Within r2SCAN ΔSCF on HSE06 geometries, an O atom (bonded to 1 Si at 1.67 Å and 1 Al at 1.77 Å with an angle of 127°; 2.3 Å from the defect's centre; 0.9 Å into the amorphous Al2O3 from the interface at the Si face (0001) of 4H-SiC) at an O vacancy (charge +2; 2.9 Å into the amorphous Al2O3 from the interface at the Si face (0001) of 4H-SiC) in a stack of Al2O3/4H-SiC(0001) (remark: atoms' shifts narrowly missed their lab check; one small model of the interface; includes a wider rearrangement of the stack; atoms move off their sites) is found to have an EB(O 1s, with defect) − EB(O 1s, same atom without defect) of -0.35 eV.
Within HSE06 ΔSCF on r2SCAN geometries, an O atom (neighbours In at 2.04 Å (which has 5 O), In at 2.10 Å (5 O), In at 2.20 Å (5 O); 2.56 Å from the defect) at an O vacancy holding one H (charge +1; as H on metal; the missing O was bonded to 3 In and 1 Zn; nearest metals In at 2.3 Å, In at 2.4 Å, In at 2.4 Å, Zn at 2.7 Å and In at 2.9 Å) in amorphous In-Zn-O with In:Zn = 2:1 (remark: not checked against measurements; a learned potential made the glass; the structure isn't a minimum in HSE06; includes a lasting rearrangement of the glass; without the cell's charged background, about 0.2 eV higher per unit of positive charge) is found to have an O 1s XPS binding energy shift vs. the mean over O atoms in the defect-free film of -0.34 eV.